Simulation summary

With RPBE on rescaled r2SCAN geometries, we obtain for a free-standing 1.95 nm thick (100) film of OsAl in Pm-3m (13 atomic layers, both faces Al-terminated, 300 K, current along [011]) (remark: not checked against measurements) a ballistic electrical conductance per unit transverse length of 26.7 G₀/nm, an area-specific ballistic conductance G<sub>bal</sub>/A of 1.05 ×10¹⁵ S/m², a ballistic conductance per unit area relative to bulk of 0.786 and a conductivity relative to bulk at the same constant relaxation time of 0.730.
With DFT-r2SCAN, we obtain for a freestanding 1.13-nm-thick (11-20)-oriented thin film of MoP (molybdenum phosphide) in P-6m2 (7 layers of atoms, upper face decorated with ordered nitrogen adatoms (5.6 nm⁻²), J ∥ [1-100], T = 300 K) (remark: not checked against measurements; magnetic here, unlike the bulk, perhaps spuriously; functionals differ widely on its moments) a ballistic electrical conductance per unit transverse length of 3.86 G₀/nm, an area-specific ballistic conductance G<sub>bal</sub>/A of 0.264 ×10¹⁵ S/m², a ballistic conductance per unit area relative to bulk of 0.445, a conductivity relative to bulk at the same constant relaxation time of 0.170, a majority-spin ballistic conductance fraction G<sub>maj</sub>/(G<sub>maj</sub> + G<sub>min</sub>) of 56 % and a G<sub>bal</sub>/G<sub>bal</sub>,clean along the same crystal direction of 0.887.